Simulation summary

* gas-phase dissociation ZnCl2(PMe3)⁻ → ZnCl2⁻ + PMe3: ωB97M-V//ωB97X-D3(BJ) (remark: not checked against measurements) dissociation energy D_0 0.32 eV
* RuCl(CO)⁻(g) → RuCl⁻(g) + CO(g): ωB97M-V//ωB97X-D3(BJ) (remark: not checked against measurements) dissociation energy D_0 2.72 eV
* gas-phase dissociation SnH3Et⁺ (in loosely held pieces) → SnH2Et + H⁺: ωB97M-V//ωB97X-D3(BJ) (remark: not checked against measurements) dissociation energy D_0 8.13 eV
* WOCl₄(AsH₃)⁻(g) → WOCl₄⁻(g) + AsH₃(g): ωB97M-V//ωB97X-D3(BJ) (remark: not checked against measurements; far from the other functionals) dissociation energy D_0 0.17 eV